DFT results

At the PET-MAD-S 1.6 (machine-learned potential) level, La<sub>4</sub>SbBi<sub>3</sub> (space group Pm-3m, #221) shows a modulus of rigidity (Hill average) of 24.44 GPa, a polycrystalline Young's modulus (Hill) of 61.02 GPa, an elastic tensor component C<sub>11</sub> of 100.3 GPa, an elastic tensor component C<sub>12</sub> of 10.44 GPa, an elastic tensor component C<sub>44</sub> of 15.86 GPa and a Hill-averaged Poisson ratio of 0.248.